When BiClSe [P6₃mc] is calculated with rVV10, the formation energy per atom is -0.76 eV per atom.
We ran HISS+SOC on Ag2Mg2In2TeSe5 [P1] (remark: doubtful) and found that its harmonic mean of the directional hole effective masses is 0.381 m₀.